DFT results

- (010) Cs1 Mg1 Te2 Tl1 surface (C2/m, No. 12), slab thickness = 9.4 Å: PET-MAD-S 1.6+D3(BJ) (machine-learned potential) γ_surf 0.36 J m⁻²
- (100) Al1 Co1 Cu1 surface (P21/m, No. 11), slab thickness = 3.8 Å: DFT-LDA (remark: doubtful: it includes the strain energy of another functional's geometry) γ_surf 2.31 J m⁻²
- (100) Bi1 In2 Ti5 surface (I4/mmm, No. 139), slab thickness = 4.2 Å: r2SCAN meta-GGA γ_surf 1.34 J m⁻²
- pentamagnesium digallide (Mg5Ga2) (C2/c, No. 15), (001) surface, slab thickness = 11.3 Å: DFT (PBEsol) γ_surf 0.83 J m⁻²
- strontium titanate (SrTiO3) (P21/m, No. 11), (010) surface, slab thickness = 7.7 Å: HSE06 hybrid DFT γ_surf 0.77 J m⁻²
- (10-10) Cu2 In1 Mg1 surface (P63/mmc, No. 194), slab thickness = 11.3 Å: HSE06 hybrid DFT (remark: doubtful: it includes the strain energy of another functional's geometry) γ_surf 1.32 J m⁻²
- (100) As1 S2 Y3 surface (Immm, No. 71), slab thickness = 5.9 Å: mBEEF (remark: doubtful: it includes the strain energy of another functional's geometry) γ_surf 1.12 J m⁻²
- Hf4TiN5 (I4/m), (100) surface, 3.5 Å film: DFT (PBEsol) γ_surf 2.17 J m⁻²
- MgHg2ZnS4 (R3m), (11-20) surface, 6.0 Å film: DFT (PBEsol) γ_surf 0.40 J m⁻²
- (110) Au1 Pd1 Sc1 Zn1 surface (F-43m, No. 216), slab thickness = 6.8 Å: HSE06 hybrid DFT (remark: doubtful: it includes the strain energy of another functional's geometry) γ_surf 1.17 J m⁻²
- YHOSe (P21/m), (010) surface, 17.8 Å film: MACE-MPA-0 (machine-learned potential) γ_surf 0.61 J m⁻²
- (110) Ag1 O2 Sr1 surface (C2/m, No. 12), slab thickness = 8.6 Å: MACE-MPA-0 (machine-learned potential) γ_surf 0.89 J m⁻²
- (100) As1 Ca1 P1 Pd2 surface (I4mm, No. 107), slab thickness = 4.2 Å: PET-OMat-S (machine-learned potential) γ_surf 0.74 J m⁻²
- (010) Cs1 Se2 Te1 Tl1 surface (C2/m, No. 12), slab thickness = 5.4 Å: PBEsol+D3(BJ) (remark: doubtful: it includes the strain energy of another functional's geometry) γ_surf 0.37 J m⁻²
- (110) Al1 Co1 Ir1 Mn1 surface (F-43m, No. 216), slab thickness = 10.3 Å: SevenNet-0 (machine-learned potential) γ_surf 1.96 J m⁻²
- (100) Nb1 W2 surface (Cmmm, No. 65), slab thickness = 9.5 Å: HSE06 hybrid DFT (remark: doubtful: it includes the strain energy of another functional's geometry) γ_surf 3.95 J m⁻²
- KBiSeTe (R3m), (11-20) surface, 6.6 Å film: GAM γ_surf 0.31 J m⁻²
- (10-10) Hf6 Pt1 Se2 surface (P-62m, No. 189), slab thickness = 19.2 Å: SCAN+rVV10 (remark: doubtful: it includes the strain energy of another functional's geometry) γ_surf 1.47 J m⁻²
- (11-20) ordered Ga0.4Al0.6As0.4Sb0.6 surface (R3m, No. 160), slab thickness = 8.4 Å: r2SCAN meta-GGA γ_surf 0.59 J m⁻²
- (110) Cu1 O1 Sc3 surface (Cmcm, No. 63), slab thickness = 12.5 Å: MACE-MPA-0 (machine-learned potential) γ_surf 1.37 J m⁻²
- ScGaN2 (R-3m), (10-10) surface, 4.5 Å film: HSE06 hybrid DFT γ_surf 2.36 J m⁻²
- (001) Au1 Sn2 surface (C2/c, No. 15), slab thickness = 6.4 Å: HISS (remark: doubtful: it includes the strain energy of another functional's geometry) γ_surf 0.58 J m⁻²
- (10-10) Co2 La6 Rh1 surface (P-31m, No. 162), slab thickness = 12.1 Å: PET-OMat-S (machine-learned potential) γ_surf 0.76 J m⁻²
- NaHF2 (Pnnm), (001) surface, 8.6 Å film: SCAN+rVV10 (remark: doubtful: it includes the strain energy of another functional's geometry) γ_surf 0.42 J m⁻²